Calculated properties

Q: What does transition-state theory on ωB97M-V//r2SCAN+rVV10 give for the reaction O-[C3H9Si]* + Ta(NMe2)5 → O-Ta(NMe2)4* + [C3H9Si]NMe2 (Ta(NMe2)5 = pentakis(dimethylamido)tantalum) at a full inhibitor layer of (dimethylamino)trimethylsilane (bound by SiMe3(NMe2) + H* → SiC3H9* + C2H7N; 2.8 per nm²), less one molecule per cell, on a-SiO2 with a surface OH coverage of 4.1 per nm² (1.45 nm² cell, gas at 10 Pa) (remark: not checked against measurements; a higher saddle may lie on the way; one patch of a glass that a learned potential made; the slab has a lower form; with estimated vibrations)?
A: The log₁₀ of the net reaction rate per surface site (s⁻¹) at 150 °C, side reactions ignored is -29.3, the log₁₀ of the net reaction rate per surface site (s⁻¹) at 250 °C, side reactions ignored is -24.5 and the log₁₀ of the net reaction rate per surface site (s⁻¹) at 350 °C, side reactions ignored is -21.3.